Computed values

substitution of Si by Al at the coherent interface formed by C54 TiSi2(001) and the O-terminated (0001) surface of α-quartz SiO2, substituting on the most compressed Si site, one solute atom per 0.59 nm², matched at 1:1 surface cells, rotated by 0.1°, SiO2 strained by -2.9% and -3.4%, with a the shortest axis and c the longest | r²SCAN (remark: not checked against measurements; an idealized interface, with no sites tried inside the SiO2) | E_seg relative to a substitutional site in bulk TiSi2 (negative if bound) -1.35 eV
Zn_Si at the (131) twin boundary in C54 TiSi2, on the Si site 1.4 Å from the boundary plane, 1 solute atom per 0.73 nm², a < b < c setting | r²SCAN (remark: not checked against measurements) | E_seg relative to a substitutional site in bulk TiSi2 (negative if bound) -0.40 eV
Mn_Ti at the coincidence-site interface between C54 TiSi2(001) and bcc-Ta(110), substituting on the most compressed Ti site, one solute atom per 1.18 nm², matched at 6:15 surface cells, rotated by 10.7°, Ta strained by 1.6% and 0.2%, with a the shortest axis and c the longest | r²SCAN (remark: not checked against measurements; an idealized interface, with no sites tried inside the Ta) | E_seg relative to a substitutional site in bulk TiSi2 (negative if bound) -0.11 eV
sulfur substituted on a Si site at the CSL interface between C54-type TiSi2(001) and N-terminated wurtzite AlN(000-1), Si site at 1.3 Å from the interface plane, coverage one atom per 0.79 nm², 4:9 matching of surface cells, rotation 0.1°, AlN strain 2.5% and 1.9%, lattice setting a ≤ b ≤ c | r²SCAN (remark: not checked against measurements; an idealized interface, with no sites tried inside the AlN) | E_seg relative to a substitutional site in bulk TiSi2 (negative if bound) -0.32 eV